Calculated properties

[r²SCAN] AlAsO₄ (Cmmm, no. 65), neutral vacancy on the oxygen sublattice, O-rich: defect formation enthalpy ΔH_f = 4.1 eV
[r²SCAN] Pd₅Tl₃ (Pmma, no. 51), neutral vacancy on the palladium sublattice, Pd-rich: defect formation enthalpy ΔH_f = 0.2 eV
[HSE06] AlSi₂S (P-3m1, no. 164), neutral vacancy on the sulfur sublattice, S-rich: defect formation enthalpy ΔH_f = 4.4 eV
[r²SCAN] CuHg₂GaS₄ (I-42m, no. 121), neutral vacancy on the copper sublattice, Cu-rich: defect formation enthalpy ΔH_f = 0.8 eV
[r²SCAN] NaBeN (I4₁/acd, no. 142), neutral vacancy on the nitrogen sublattice, N-rich: defect formation enthalpy ΔH_f = 4.0 eV
[r²SCAN] full-Heusler Fe₂TaAl, neutral vacancy on the iron sublattice, Fe-rich: defect formation enthalpy ΔH_f = 1.9 eV
[r²SCAN] NaSr3Mn4O12 (P-3m1), neutral O vacancy, O-rich: defect formation enthalpy ΔH_f = 0.0 eV
[HSE06] BiIn(BO₃)₂ (R-3, no. 148), neutral vacancy on the oxygen sublattice, O-rich: defect formation enthalpy ΔH_f = 5.3 eV
[r2SCAN+rVV10] Li₂CdSnTe₄ (I-42m, no. 121), neutral vacancy on the cadmium sublattice, Cd-rich: defect formation enthalpy ΔH_f = 2.7 eV
[r²SCAN] ZrNbO₄ (C2/m, no. 12), neutral vacancy on the oxygen sublattice, O-rich: defect formation enthalpy ΔH_f = 6.0 eV
[r²SCAN] TaO(AsO₄) (P2₁/c, no. 14), neutral vacancy on the oxygen sublattice, O-rich: defect formation enthalpy ΔH_f = 2.4 eV
[r²SCAN] Ni13Pd4PtIn6N4 (P4/mmm), neutral N vacancy, N-rich: defect formation enthalpy ΔH_f = 0.4 eV
[r²SCAN] Li23Zr12N23 (P1), neutral N vacancy, N-rich: defect formation enthalpy ΔH_f = 4.2 eV
[r²SCAN] Pt₅In₃ (R3m, no. 160), neutral vacancy on the platinum sublattice, Pt-rich: defect formation enthalpy ΔH_f = 0.8 eV
[r2SCAN+rVV10] Li3Tl2Cd6InTe4Se8 (P2), neutral Cd vacancy, Cd-rich: defect formation enthalpy ΔH_f = 3.5 eV
[r2SCAN+U] Ni₁₅MnO₁₆ (Immm, no. 71), neutral vacancy on the nickel sublattice, Ni-rich: defect formation enthalpy ΔH_f = 1.5 eV
[r²SCAN] TaNiPt (Ama2, no. 40), neutral vacancy on the nickel sublattice, Ni-rich: defect formation enthalpy ΔH_f = 1.6 eV
[r²SCAN] Tl₂Ru₂O₇ pyrochlore, neutral vacancy on the oxygen sublattice, O-rich: defect formation enthalpy ΔH_f = 0.1 eV
[r2SCAN+rVV10] Mn₂GeTe₄ olivine, neutral vacancy on the germanium sublattice, Ge-rich: defect formation enthalpy ΔH_f = 1.5 eV
[r²SCAN] LiHf₂N₃ (C2/m, no. 12), neutral vacancy on the nitrogen sublattice, N-rich: defect formation enthalpy ΔH_f = 3.1 eV
[r²SCAN] Li2TiTeO6 (Pnn2), neutral O vacancy, O-rich: defect formation enthalpy ΔH_f = 2.5 eV
[r²SCAN] Si₉O₄N₆ (P2₁, no. 4), neutral vacancy on the nitrogen sublattice, N-rich: defect formation enthalpy ΔH_f = 5.9 eV
[r²SCAN] Fe₃Pd₁₃ (Amm2, no. 38), neutral vacancy on the iron sublattice, Fe-rich: defect formation enthalpy ΔH_f = 1.6 eV
[r²SCAN] TmHfN2 (I41/amd), neutral N vacancy, N-rich: defect formation enthalpy ΔH_f = 4.4 eV